First-principles data

compound & system & method & remark & result \\
\hline
Sb at the Σ17 (530)[001] symmetrical tilt grain boundary in body-centred cubic Mo & one solute atom per 0.87 nm² & r2SCAN & only its sign was checked against measurements & Rice-Wang change in the work of separation per solute atom (negative if embrittling) (solute at its most stable site on either fracture surface) -2.68 eV; change in the work of separation per area (solute at its most stable site on either fracture surface) -0.49 J/m² \\
Mg on the Cu site at the (112)[1-10] symmetric tilt grain boundary in θ-CuAl2 & one solute atom per 0.83 nm² & RPBE & not checked against measurements; the fracture surfaces are metastable & Rice-Wang change in the work of separation per solute atom (negative if embrittling) (solute at its most stable site on either fracture surface) -0.47 eV \\
interstitial N at the coincidence interface of C54 TiSi2(001) with N-terminated wurtzite AlN(000-1) & one solute atom per 0.79 nm², matched at 4:9 surface cells, rotated by 0.1°, AlN strained by 2.5% and 1.9%, with a the shortest axis and c the longest & r2SCAN & this method missed its lab check; an idealized interface, with no sites tried inside the AlN; on the faces it's nearly two separate defects; the fracture surfaces are metastable; may depend strongly on the coverage; the conductor would break within itself first; includes a transfer of charge that parted faces wouldn't have & Rice-Wang change in the work of separation per solute atom (negative if embrittling) (solute on the AlN fracture surface) 1.21 eV; change in the work of separation per area (solute on the AlN fracture surface) 0.25 J/m² \\
tungsten at the coincidence interface joining Cu(111) to a graphene bilayer & one solute atom per 0.66 nm², matched at 12:13 surface cells, rotated by 16.1°, graphene strained by -1.5% and -1.5% & rev-vdW-DF2 & the same calculation in r2SCAN missed its lab check; an idealized interface, with no sites tried inside the graphene & Rice-Wang change in the work of separation per solute atom (negative if embrittling) (solute on the Cu fracture surface) 0.00 eV \\
C54 TiSi2(001)/bilayer-graphene coincidence interface with C at a substitutional Si site & one solute atom per 0.59 nm², matched at 1:4 surface cells, rotated by 0.1°, graphene strained by -2.8% and -3.4%, with a the shortest axis and c the longest & RPBE+D4 & the same calculation in r2SCAN missed its lab check; an idealized interface, with no sites tried inside the graphene; the fracture surfaces are metastable & Rice-Wang change in the work of separation per solute atom (negative if embrittling) (solute on the TiSi2 fracture surface) -0.70 eV \\
Cl atom replacing Mo at the coincident-lattice interface between tetragonal MoSi2(110) and the (0001) face of Ru & one solute atom per 1.24 nm², matched at 7:19 surface cells, rotated by 4.2°, Ru strained by 1.6% and 1.3% & r2SCAN & this method missed its lab check; an idealized interface, with no sites tried inside the Ru; the conductor would break within itself first & Rice-Wang change in the work of separation per solute atom (negative if embrittling) (solute on the MoSi2 fracture surface) -3.51 eV; change in the work of separation per area (solute on the MoSi2 fracture surface) -0.45 J/m² \\
Si_Hf at the (101) twin boundary in monoclinic HfO2 & charge 0, one solute atom per 0.82 nm² & PBEsol & not checked against measurements & Rice-Wang change in the work of separation per solute atom (negative if embrittling) (solute at its most stable site on either fracture surface) -1.10 eV \\
Ru-for-Al substitution at the coincidence-site-lattice interface of Al3Sc(111) with O-terminated α-quartz SiO2(0001) & one solute atom per 0.87 nm², matched at 3:4 surface cells, rotated by 30°, SiO2 strained by 1.7% and 1.7% & PBEsol & the same calculation in r2SCAN missed its lab check; an idealized interface, with no sites tried inside the SiO2; the partner has distorted; a lower structure may exist; the conductor would break within itself first; the fracture surfaces are metastable; the bare oxygen-rich face may have a lower form & Rice-Wang change in the work of separation per solute atom (negative if embrittling) (solute on the Al3Sc fracture surface) 0.26 eV \\
Mg at the coincidence interface of Ru(0001) with N-terminated WC-type TaN(0001) & one solute atom per 1.01 nm², matched at 16:13 surface cells, rotated by 13.9°, TaN strained by 2.2% and 2.2% & RPBE & the same calculation in r2SCAN missed its lab check; an idealized interface, with no sites tried inside the TaN; the fracture surfaces are metastable & Rice-Wang change in the work of separation per solute atom (negative if embrittling) (solute on the Ru fracture surface) 0.55 eV \\
Sn segregated at the Σ9 (221)[1-10] symmetric tilt grain boundary in fcc Rh & one solute atom per 0.87 nm² & PBEsol & only its sign in r2SCAN was checked against measurements & Rice-Wang change in the work of separation per solute atom (negative if embrittling) (solute left where the cleavage finds it) -0.97 eV \\
Mo on Si sites at the (211) twin boundary in C11b WSi2 & one solute atom per 0.85 nm² & RPBE & not checked against measurements & Rice-Wang change in the work of separation per solute atom (negative if embrittling) (solute at its most stable site on either fracture surface) 0.14 eV \\
Cu at the Mo(110)/TaN(0001) coincidence interface with N-terminated WC-type TaN & one solute atom per 1.05 nm², matched at 15:14 surface cells, rotated by 0.4°, TaN strained by 1.4% and -0.7% & r2SCAN & this method missed its lab check; an idealized interface, with no sites tried inside the TaN; the fracture surfaces are metastable & Rice-Wang change in the work of separation per solute atom (negative if embrittling) (solute on the TaN fracture surface) -0.22 eV; change in the work of separation per area (solute on the TaN fracture surface) -0.03 J/m² \\
Cu replacing Ni at the (111) twin boundary in NiSi with the MnP structure & one solute atom per 1.14 nm² & r2SCAN & not checked against measurements; the cut leaves faces that lie above the crystal's plain ones & Rice-Wang change in the work of separation per solute atom (negative if embrittling) (solute at its most stable site on either fracture surface) -0.47 eV; change in the work of separation per area (solute at its most stable site on either fracture surface) -0.07 J/m²; free-surface segregation energy from a substitutional site in bulk NiSi (negative if bound) (solute at its most stable site on either fracture surface) -1.01 eV \\
F interstitial at the coincidence-site-lattice interface between Al3Sc(111) and N-terminated TaN(0001) with the WC structure & one solute atom per 0.87 nm², matched at 1:4 surface cells, rotated by 0°, TaN strained by -1.6% and -1.6% & r2SCAN & this method missed its lab check; an idealized interface, with no sites tried inside the TaN; the fracture surfaces are metastable; the conductor would break within itself first & Rice-Wang change in the work of separation per solute atom (negative if embrittling) (solute on the Al3Sc fracture surface) -1.44 eV; change in the work of separation per area (solute on the Al3Sc fracture surface) -0.27 J/m² \\
Cu substituting for Ni at the coincidence interface of Si-terminated NiSi2(111) with Ti-terminated TiN(111) & one solute atom per 0.88 nm², matched at 7:12 surface cells, rotated by 10.9°, TiN strained by -2.8% and -2.8% & PBEsol & the same calculation in r2SCAN missed its lab check; an idealized interface, with no sites tried inside the TiN; the conductor would break within itself first & Rice-Wang change in the work of separation per solute atom (negative if embrittling) (solute on the NiSi2 fracture surface) 0.26 eV \\
La at the coincidence interface of Cu(111) with Ru(0001) & one solute atom per 0.72 nm², matched at 13:12 surface cells, rotated by 16.1°, Ru strained by -2.7% and -2.7% & PBEsol & the same calculation in r2SCAN missed its lab check; an idealized interface, with no sites tried inside the Ru; the conductor would break within itself first & Rice-Wang change in the work of separation per solute atom (negative if embrittling) (solute on the Cu fracture surface) -1.91 eV \\
interstitial N at the coincidence interface of Pnma NiSi(010) with Ta-terminated WC-type TaN(0001) & one solute atom per 1.42 nm², matched at 5:19 surface cells, rotated by 7.4°, TaN strained by 3.5% and -3% & RPBE & the same calculation in r2SCAN missed its lab check; an idealized interface, with no sites tried inside the TaN; the conductor would break within itself first & Rice-Wang change in the work of separation per solute atom (negative if embrittling) (solute on the NiSi fracture surface) 0.26 eV \\
Hf at the coincidence interface of Cu(111) with Si-terminated 3C-SiC(111) & one solute atom per 0.72 nm², matched at 13:9 surface cells, rotated by 13.9°, SiC strained by -1.4% and -1.4% & r2SCAN & this method missed its lab check; an idealized interface, with no sites tried inside the SiC; the conductor would break within itself first; includes a transfer of charge that parted faces wouldn't have & Rice-Wang change in the work of separation per solute atom (negative if embrittling) (solute on the SiC fracture surface) 0.93 eV; change in the work of separation per area (solute on the SiC fracture surface) 0.21 J/m² \\
Ag segregant at the coincidence interface between Mo(110) and β-Si3N4(0001) & one solute atom per 1.05 nm², matched at 15:2 surface cells, rotated by 19.5°, Si3N4 strained by 3.6% and 1.5% & r2SCAN & this method missed its lab check; an idealized interface, with no sites tried inside the Si3N4; the fracture surfaces are metastable & Rice-Wang change in the work of separation per solute atom (negative if embrittling) (solute on the Mo fracture surface) -0.58 eV; change in the work of separation per area (solute on the Mo fracture surface) -0.09 J/m² \\
Co on Mo sites at the (211) twin boundary in C11b MoSi2 & one solute atom per 0.85 nm² & r2SCAN & not checked against measurements & Rice-Wang change in the work of separation per solute atom (negative if embrittling) (solute at its most stable site on either fracture surface) -1.55 eV; change in the work of separation per area (solute at its most stable site on either fracture surface) -0.29 J/m²; free-surface segregation energy from a substitutional site in bulk MoSi2 (negative if bound) (solute at its most stable site on either fracture surface) -2.34 eV \\
Ru-for-Ti substitutional defect at the coincidence heterointerface between C54 TiSi2(001) and Ta-terminated WC-type TaN(0001) & one solute atom per 1.38 nm², matched at 7:19 surface cells, rotated by 4.2°, TaN strained by -1.2% and -1.8%, with a the shortest axis and c the longest & RPBE & the same calculation in r2SCAN missed its lab check; an idealized interface, with no sites tried inside the TaN; the conductor would break within itself first & Rice-Wang change in the work of separation per solute atom (negative if embrittling) (solute on the TaN fracture surface) 1.05 eV \\
Sn at the Σ3 (112)[1-10] symmetric tilt grain boundary in fcc Ir & one solute atom per 0.72 nm² & r2SCAN & only its sign was checked against measurements & Rice-Wang change in the work of separation per solute atom (negative if embrittling) (solute left where the cleavage finds it) -2.23 eV; change in the work of separation per area (solute left where the cleavage finds it) -0.49 J/m² \\
fcc Cu Σ3(112)[1-10] symmetrical tilt grain boundary with Hf solute & one solute atom per 0.63 nm² & r2SCAN & only its sign was checked against measurements & Rice-Wang change in the work of separation per solute atom (negative if embrittling) (solute at its most stable site on either fracture surface) 0.34 eV; change in the work of separation per area (solute at its most stable site on either fracture surface) 0.09 J/m² \\
Re at the Cu(111)/bcc Ta(110) coincidence interface & one solute atom per 0.78 nm², matched at 14:10 surface cells, rotated by 10.2°, Ta strained by 3.1% and -2.7% & RPBE & the same calculation in r2SCAN missed its lab check; an idealized interface, with no sites tried inside the Ta; the conductor would break within itself first & Rice-Wang change in the work of separation per solute atom (negative if embrittling) (solute on the Ta fracture surface) 0.32 eV \\
H at the Σ7 (321)[-111] symmetric tilt grain boundary in bcc W & one solute atom per 0.94 nm² & PBEsol & only its sign in r2SCAN was checked against measurements & Rice-Wang change in the work of separation per solute atom (negative if embrittling) (solute left where the cleavage finds it) -0.54 eV \\
substitutional S at an Al site of the coincidence interface joining Al-terminated θ-phase CuAl2(001) to Ta-terminated WC-structured TaN(0001) & one solute atom per 1.08 nm², matched at 3:15 surface cells, rotated by 15°, TaN strained by 0.1% and -3.7% & r2SCAN & this method missed its lab check; an idealized interface, with no sites tried inside the TaN; the host has moments that may be an artifact; the conductor would break within itself first; the fracture surfaces are metastable & Rice-Wang change in the work of separation per solute atom (negative if embrittling) (solute on the CuAl2 fracture surface) -2.13 eV; change in the work of separation per area (solute on the CuAl2 fracture surface) -0.32 J/m² \\
W substituting for Ti at the coincidence interface of C54 TiSi2(001) with bcc Ta(110) & one solute atom per 1.18 nm², matched at 6:15 surface cells, rotated by 10.7°, Ta strained by 1.6% and 0.2%, with a the shortest axis and c the longest & r2SCAN & this method missed its lab check; an idealized interface, with no sites tried inside the Ta; the conductor would break within itself first & Rice-Wang change in the work of separation per solute atom (negative if embrittling) (solute on the TiSi2 fracture surface) 0.13 eV; change in the work of separation per area (solute on the TiSi2 fracture surface) 0.02 J/m² \\
Al on the Mo site at the tetragonal MoSi2(110)‖bcc Ta(110) coincidence interface & one solute atom per 1.06 nm², matched at 3:7 surface cells, rotated by 24.7°, Ta strained by 1.4% and -3.1% & RPBE & the same calculation in r2SCAN missed its lab check; an idealized interface, with no sites tried inside the Ta; the conductor would break within itself first & Rice-Wang change in the work of separation per solute atom (negative if embrittling) (solute on the MoSi2 fracture surface) -1.24 eV \\
Ru substituting for Ni at the coincidence interface of NiAl(110) with Ta-terminated WC-type TaN(0001) & one solute atom per 1.51 nm², matched at 13:20 surface cells, rotated by 16.1°, TaN strained by 1.5% and -0.6% & r2SCAN & this method missed its lab check; an idealized interface, with no sites tried inside the TaN; the host has moments that may be an artifact; the conductor would break within itself first & Rice-Wang change in the work of separation per solute atom (negative if embrittling) (solute on the TaN fracture surface) 0.90 eV; change in the work of separation per area (solute on the TaN fracture surface) 0.10 J/m² \\
C in an interstitial site at the commensurate RuAl(110)/low-quartz SiO2(0001) interface with O termination on the SiO2 side & one solute atom per 1.26 nm², matched at 10:6 surface cells, rotated by 0°, SiO2 strained by 1.1% and -1% & r2SCAN & this method missed its lab check; an idealized interface, with no sites tried inside the SiO2; the partner has distorted; may not be fully relaxed; the host has moments that may be an artifact; the interface was relaxed in a higher electronic state; the conductor would break within itself first; the fracture surfaces are metastable; the bare oxygen-rich face may have a lower form & Rice-Wang change in the work of separation per solute atom (negative if embrittling) (solute on the RuAl fracture surface) -0.23 eV; change in the work of separation per area (solute on the RuAl fracture surface) -0.03 J/m² \\
Ti on a Si site at the Σ5 (210)[001] symmetric tilt grain boundary of CaF2-type NiSi2 & one solute atom per 1.30 nm² & r2SCAN & not checked against measurements; the fracture surfaces are metastable; the cut leaves faces that lie above the crystal's plain ones & Rice-Wang change in the work of separation per solute atom (negative if embrittling) (solute at its most stable site on either fracture surface) 0.23 eV; change in the work of separation per area (solute at its most stable site on either fracture surface) 0.03 J/m²; free-surface segregation energy from a substitutional site in bulk NiSi2 (negative if bound) (solute at its most stable site on either fracture surface) -0.49 eV \\
Co substituting for Ru at the RuAl(110)/Si-terminated 3C-SiC(111) coincidence interface & one solute atom per 1.64 nm², matched at 13:20 surface cells, rotated by 16.1°, SiC strained by 0.8% and -1.3% & PBEsol & the same calculation in r2SCAN missed its lab check; an idealized interface, with no sites tried inside the SiC; includes a transfer of charge that parted faces wouldn't have & Rice-Wang change in the work of separation per solute atom (negative if embrittling) (solute on the SiC fracture surface) 0.83 eV \\